Simulation summary

Task: estimate the HSE06 result for a neutral missing S atom (site 6 of 6) in Pb$_5$Mg$_3$S$_8$ (space group Amm2, #38) (cell size N$_{atoms}$ = 32).
Answer: computed maximum gap around the Fermi energy 0.870 eV and computed gap between the highest occupied and lowest unoccupied levels 0.870 eV

Q: What does PET-OMAD-S (machine-learned potential) give for MoBaSbO$_6$(11-20) (space group P312, #149) (t$_{film}$ = 10.8 Å)?
A: The surface energy γ is 0.4 J m-2.

Q: What does optB88-vdW give for Rh replacing Ru in rutile-type ruthenium dioxide (site fraction 1/8)?
A: The DOS near E$_F$ (about ±0.4 eV) is 0.589 states/eV per atom.

Q: What does BEEF-vdW give for AlDy (space group Pm-3m, #221)?
A: The volume is 24 Å³ per atom.

Q: What does PBEsol give for In$_4$B$_4$P$_2$SbAs$_5$ (space group I-42m, #121)?
A: The DOS near E$_F$ (about ±0.4 eV) is 0.083 states/eV per atom and the energy relative to the composition-weighted average of In$_2$B$_2$PSb$_3$ and In$_2$B$_2$PAs$_3$ in their P-4m2 forms is -6.085 meV/atom.

Task: estimate the HSE06 result for a neutral missing S atom (site 1 of 3) in a sheet of Hf$_2$S$_3$Te (relative to the pure elements, supercell of 36 atoms) (remark: doubtful: it includes the strain energy of another functional's geometry).
Answer: formation enthalpy 4.2 eV

Task: estimate the PBEsol result for Sc2Fe4SiGeC2 (space group Amm2).
Answer: enthalpy of formation -0.5 eV per atom

Task: estimate the r²SCAN+rVV10 result for Al replacing Ga (site 1 of 2) in monoclinic gallium(III) sulfide (space group Cc, #9) (site fraction 1/16) (remark: doubtful: it includes the strain energy of another functional's geometry).
Answer: energy of substitution -1.0 eV

Task: estimate the HSE06 result for GaZnAgSe$_3$(0 1 0) (space group Cm, #8) (t$_{film}$ = 4.0 Å).
Answer: electron affinity (EA) 3.3 eV

Task: estimate the HSE06 result for PdRb$_2$Se$_2$ (space group Immm, #71).
Answer: volume 30 Å³ per atom

Task: estimate the HSE06 result for Tl replacing Al in AlAg$_2$Pd$_3$ (space group C2/m, #12) (site fraction 1/6).
Answer: DOS near E$_F$ (about ±0.4 eV) 0.220 states/eV per atom

Q: What does HSE06 give for vanadium replacing Hf in TiZr$_3$Hf$_2$N$_6$ (space group C2/m, #12) (site fraction 1/6) (remark: doubtful: the cells may be in different spin or electronic states, so their differences needn't come from the stated change)?
A: The energy of substitution is 0.7 eV.